Compound, Space group, Method, Result
Rh₃MnNb₂, Cmmm, r2SCAN, average QTAIM charge of Nb 1.19 e; average QTAIM charge of Mn 0.54 e; average QTAIM charge of Rh -0.98 e
TiCoNiSn, F-43m, r2SCAN, average QTAIM charge of Ti 1.34 e; average QTAIM charge of Co -0.59 e; average QTAIM charge of Ni -0.71 e; average QTAIM charge of Sn -0.04 e
TlCaUCl6, P-31c, r²SCAN+U, average QTAIM charge of Tl 0.81 e; average QTAIM charge of Ca 1.60 e; average QTAIM charge of U 2.14 e; average QTAIM charge of Cl -0.76 e
Co2PdSn4, R-3m, r2SCAN, average QTAIM charge of Co -0.44 e; average QTAIM charge of Pd -0.65 e; average QTAIM charge of Sn 0.38 e